{"formula": "baddeleyite-type hafnium dioxide", "case": "S at the O position next to Sc at the Hf position", "xc": "DFT-HSE06", "remark": "S_O–Sc_Hf(+5) may not be converged; the host may rearrange around S_O(+6); S_O(+6) may not be converged; a level of S_O–Sc_Hf may be missing", "binding energy of the complex (S_{O}•••••• + Sc_{Hf}′ ⇌ (S_{O}–Sc_{Hf})•••••, energy cost of separating the pair) [eV]": 2.05}